[PBEsol] Pca2₁ HfO2, (101) film at -1% in-plane biaxial strain, single-domain switching, polar and nonpolar (spacer) layers trading places (remark: the same calculation in r2SCAN+rVV10 missed its lab check; real films switch at far lower fields): intrinsic coercive field from the maximum slope of the switching path, forward = 13.7 MV/cm, intrinsic coercive field for backward switching, from the steepest slope of the energy path = 13.6 MV/cm
[LDA] polar orthorhombic (Pca21) HfO2 with Ce on 6.25% of the cation sites, fully relaxed, one Hf30Ce2O64 SQS, uniform shift-across (SA) switching path through Pbcm, O passing through the cation planes (remark: the same calculation in r2SCAN+rVV10 missed its lab check; real films switch at far lower fields): intrinsic coercive field from the maximum slope of the switching path, forward = 19.5 MV/cm, intrinsic coercive field for backward switching, from the steepest slope of the energy path = 19.9 MV/cm
[PBEsol] polar orthorhombic (Pca21) Hf0.5Zr0.5O2 with In on 12.5% of the cation sites and Nb on 12.5% of the cation sites, stress-free, one quasi-random Hf12Zr12In4Nb4O64 cell, uniform polarization reversal with the polar and spacer layers swapping roles (remark: the same calculation in r2SCAN+rVV10 missed its lab check; another path to the same state is lower; real films switch at far lower fields): intrinsic coercive field from the maximum slope of the switching path, forward = 10.4 MV/cm, intrinsic coercive field for backward switching, from the steepest slope of the energy path = 11.0 MV/cm
[r²SCAN] polar orthorhombic (Pca21) Hf0.5Zr0.5O2 with Te on 6.25% of the cation sites, fully relaxed, one Hf15Zr15Te2O64 SQS, uniform shift-across (SA) switching path through Pbcm, O passing through the cation planes (remark: the same calculation in r2SCAN+rVV10 missed its lab check; real films switch at far lower fields): intrinsic coercive field from the maximum slope of the switching path, forward = 18.2 MV/cm, intrinsic coercive field for backward switching, from the steepest slope of the energy path = 18.3 MV/cm
[LDA] Pca2₁ ZrO2 with 6.25% Y on cation sites and compensating vacancies on 1.56% of O sites, dopants filling adjacent cation planes perpendicular to the b axis in turn, stress-free Zr30Y2O63 supercell, uniform polarization switching through the Pbcm phase, oxygen passing through the cation planes (remark: the same calculation in r2SCAN+rVV10 missed its lab check; real films switch at far lower fields): intrinsic coercive field from the maximum slope of the switching path, forward = 15.4 MV/cm, intrinsic coercive field for backward switching, from the steepest slope of the energy path = 15.5 MV/cm
[r²SCAN] Yb-substituted wurtzite AlN (16.7% cation-site substitution), no applied stress, one quasirandom Al40Yb8N48 supercell, single-domain homogeneous reversal by way of the h-BN-type structure (remark: the same calculation in r2SCAN+rVV10 missed its lab check; real films switch at far lower fields): intrinsic coercive field from the maximum slope of the switching path, forward = 26.9 MV/cm, intrinsic coercive field for backward switching, from the steepest slope of the energy path = 26.7 MV/cm
[r²SCAN] polar orthorhombic (Pca21) HfO2 with Sc on 3.12% of the cation sites and Nb on 3.12% of the cation sites, stress-free, one quasi-random Hf30ScNbO64 cell, uniform polarization reversal with the polar and spacer layers swapping roles (remark: the same calculation in r2SCAN+rVV10 missed its lab check; another path to the same state is lower; real films switch at far lower fields): intrinsic coercive field from the maximum slope of the switching path, forward = 18.4 MV/cm, intrinsic coercive field for backward switching, from the steepest slope of the energy path = 18.9 MV/cm
[r2SCAN+rVV10] wurtzite AlN with Lu on 8.33% of the cation sites, (0001) film at +3% biaxial strain, one quasi-random Al44Lu4N48 cell, uniform polarization reversal through the layered hexagonal structure (remark: this method missed its lab check; real films switch at far lower fields): intrinsic coercive field from the maximum slope of the switching path, forward = 22.0 MV/cm, intrinsic coercive field for backward switching, from the steepest slope of the energy path = 22.0 MV/cm
[PBEsol] wurtzite AlN with B on 16.7% of the cation sites, with the dopants filling adjacent basal planes in turn, stress-free, Al40B8N48 cell, uniform polarization reversal through the layered hexagonal structure (remark: the same calculation in r2SCAN+rVV10 missed its lab check; real films switch at far lower fields): intrinsic coercive field from the maximum slope of the switching path, forward = 34.3 MV/cm, intrinsic coercive field for backward switching, from the steepest slope of the energy path = 34.6 MV/cm
[LDA] polar orthorhombic (Pca21) ZrO2 with Sr on 3.12% of the cation sites and compensating vacancies on 1.56% of the O sites, film orientation (001), biaxial strain 0%, one Zr31SrO63 SQS, switching path: uniform, via Pbcm, oxygen through the cation planes (remark: the same calculation in r2SCAN+rVV10 missed its lab check; real films switch at far lower fields): intrinsic coercive field from the maximum slope of the switching path, forward = 15.5 MV/cm, intrinsic coercive field for backward switching, from the steepest slope of the energy path = 15.5 MV/cm
[r²SCAN] wurtzite AlN with Mg on 4.17% of the cation sites and Ta on 2.08% of the cation sites, stress-free, one quasi-random Al45Mg2TaN48 cell, uniform polarization reversal through the layered hexagonal structure (remark: the same calculation in r2SCAN+rVV10 missed its lab check; real films switch at far lower fields): intrinsic coercive field from the maximum slope of the switching path, forward = 28.1 MV/cm, intrinsic coercive field for backward switching, from the steepest slope of the energy path = 28.6 MV/cm
[PBEsol] Na-doped wurtzite Zn0.67Mg0.33O with 4.17% cation substitution and compensating O vacancies on 2.08% of O sites, no applied stress, one quasirandom Zn30Mg16Na2O47 supercell, single-domain homogeneous reversal by way of the h-BN-type structure (remark: the same calculation in r2SCAN+rVV10 missed its lab check; real films switch at far lower fields): intrinsic coercive field from the maximum slope of the switching path, forward = 11.0 MV/cm, intrinsic coercive field for backward switching, from the steepest slope of the energy path = 11.0 MV/cm